Computed values

* polar orthorhombic (Pca21) HfO2 with Sr on 3.12% of the cation sites, compensating vacancies on 1.56% of the O sites and uncompensated vacancies on 3.12% of the O sites, stress-free, one quasi-random Hf31SrO61 cell, uniform polarization reversal through the tetragonal structure: HSE06 on r2SCAN+rVV10 geometries (remark: not checked against measurements) polarization reversal barrier 64.8 meV per formula unit
* polar orthorhombic HfO$_2$ (space group Pca2_1) with 6.25% of the cations replaced by Al and 6.25% by Ta, (001) film at -2% biaxial strain, one quasi-random Hf28Al2Ta2O64 cell, lowest unconstrained path found for polarization reversal in 32 formula units: DFT (LDA) (remark: not checked against measurements; the path passes a structure below both polar states) polarization reversal barrier 37.0 meV per formula unit
* Hf$_{0.5}$Zr$_{0.5}$O$_2$:(Al,H) in the polar Pca2₁ phase, 6.25% cation-site Al and 3.12% anion-site H, stress-free, one quasi-random Hf15Zr15Al2O62H2 cell, uniform polarization reversal with the polar and spacer layers swapping roles: DFT-PBEsol (remark: not checked against measurements; the saddle didn't fully converge) polarization reversal barrier 49.7 meV per formula unit
* w-Al$_{0.75}$Sc$_{0.25}$N with 6.25% Si and 2.08% compensating vacancies on the cation sublattice, (0001) film at -2% biaxial strain, one quasi-random Al32Sc12Si3N48 cell, lowest unconstrained path found for polarization reversal in 48 formula units: DFT-r2SCAN (remark: not checked against measurements) polarization reversal barrier 70.3 meV per formula unit
* Zn/Ge co-substituted wurtzite AlN with cation-site fractions of 12.5% Zn and 12.5% Ge, stress-free, one quasi-random Al36Zn6Ge6N48 cell, uniform polarization reversal through the layered hexagonal structure: HSE06 on r2SCAN+rVV10 geometries (remark: not checked against measurements) polarization reversal barrier 296.3 meV per formula unit
* polar Pca2₁ Hf$_{0.25}$Zr$_{0.75}$O$_2$ containing Mg on 3.12% of cation sites together with compensating O-site vacancies on 1.56% of O sites, stress-free, one quasi-random Zr24Hf7MgO63 cell, uniform polarization reversal with oxygen crossing the cation planes, through Pbcm: DFT (LDA) (remark: not checked against measurements) polarization reversal barrier 133.8 meV per formula unit, energy of the switched state relative to the initial state, with the dopant sites unchanged 0.1 meV per formula unit, c-axis spontaneous polarization, half the polarization change on switching 65.8 μC/cm2
* polar orthorhombic (Pca21) HfO2 with Ce on 12.5% of the cation sites, (111) film at 0% biaxial strain, one quasi-random Hf28Ce4O64 cell, uniform polarization reversal with oxygen crossing the cation planes, through Pbcm: r2SCAN+rVV10 (remark: not checked against measurements) polarization reversal barrier 164.7 meV per formula unit, energy of the switched state relative to the initial state, with the dopant sites unchanged -0.3 meV per formula unit, c-axis spontaneous polarization, half the polarization change on switching 71.2 μC/cm2, out-of-plane spontaneous polarization 41.5 μC/cm2
* O-deficient orthorhombic Pca2_1 ZrO$_2$ with uncompensated vacancies on 1.56% of the O sites, (111) film at -2% biaxial strain, Zr32O63 cell, uniform polarization reversal through the tetragonal structure: DFT-PBEsol (remark: not checked against measurements) polarization reversal barrier 32.0 meV per formula unit, energy of the switched state relative to the initial state, with the dopant sites unchanged -1.7 meV per formula unit, c-axis spontaneous polarization, half the polarization change on switching 59.6 μC/cm2
* Ti-doped polar orthorhombic HfO$_2$ (Pca2₁) with Ti on 6.25% of cation sites, (001) film at 0% biaxial strain, one quasi-random Hf30Ti2O64 cell, lowest unconstrained path found for polarization reversal in 32 formula units: DFT (LDA) (remark: not checked against measurements) polarization reversal barrier 34.4 meV per formula unit
* wurtzite BeO with Zn on 41.7% of the cation sites, stress-free, one quasi-random Be28Zn20O48 cell, uniform polarization reversal through the layered hexagonal structure: HSE06 on r2SCAN+rVV10 geometries (remark: not checked against measurements) polarization reversal barrier 236.4 meV per formula unit
* wurtzite GaN with Mg on 16.7% of the cation sites and Hf on 16.7% of the cation sites, (0001) film at 0% biaxial strain, one quasi-random Ga32Mg8Hf8N48 cell, uniform polarization reversal through the layered hexagonal structure: HSE06 on r2SCAN+rVV10 geometries (remark: not checked against measurements) polarization reversal barrier 352.9 meV per formula unit
* Be/Sn co-substituted wurtzite GaN with cation-site fractions of 25% Be and 25% Sn, stress-free, one quasi-random Ga24Be12Sn12N48 cell, lowest unconstrained path found for polarization reversal in 48 formula units: r2SCAN+rVV10 (remark: not checked against measurements) polarization reversal barrier 91.6 meV per formula unit
* polar orthorhombic (Pca21) HfO2 with Eu on 12.5% of the cation sites and compensating vacancies on 3.12% of the O sites, stress-free, one quasi-random Hf28Eu4O62 cell, lowest unconstrained path found for polarization reversal in 32 formula units: r2SCAN+rVV10 (remark: not checked against measurements) polarization reversal barrier 47.8 meV per formula unit
* polar orthorhombic ZrO$_2$ (space group Pca2_1) with 6.25% of the cations replaced by Sr and 12.5% by Ta, stress-free, one quasi-random Zr26Ta4Sr2O64 cell, uniform polarization reversal with the polar and spacer layers swapping roles: DFT-r2SCAN (remark: not checked against measurements; another path to the same state is lower) polarization reversal barrier 36.2 meV per formula unit
* polar Pca2₁ Hf$_{0.25}$Zr$_{0.75}$O$_2$ containing Gd on 6.25% of cation sites together with compensating O-site vacancies on 1.56% of O sites, stress-free, one quasi-random Zr23Hf7Gd2O63 cell, uniform polarization reversal through the tetragonal structure: DFT (LDA) (remark: not checked against measurements) polarization reversal barrier 33.4 meV per formula unit, energy of the switched state relative to the initial state, with the dopant sites unchanged 17.7 meV per formula unit, c-axis spontaneous polarization, half the polarization change on switching 50.6 μC/cm2
* polar orthorhombic Hf$_{0.5}$Zr$_{0.5}$O$_2$ (space group Pca2_1) with 6.25% of the cations replaced by Y and 6.25% by Ta, (001) film at +2% biaxial strain, one quasi-random Hf14Zr14Y2Ta2O64 cell, uniform polarization reversal with oxygen crossing the cation planes, through Pbcm: HSE06 on r2SCAN+rVV10 geometries (remark: not checked against measurements) polarization reversal barrier 192.1 meV per formula unit